Calculated properties

Crystal & Space group & System & Theory & Computed VBM–CBM gap [eV] \\
\hline
HgBe3S3Se & R3m & - & HISS & 2.64 \\
CaBiO2I & I4mm & - & HSE06 & 2.80 \\
Ga$_{3}$AlN$_{2}$Sb$_{2}$ & Cmm2, #35 & in the Ga$_{3}$AlN$_{2}$As$_{2}$ lattice & HSE06 & 0.00 \\
aluminum tantalate & Cmmm, #65 & - & r2SCAN & 2.41 \\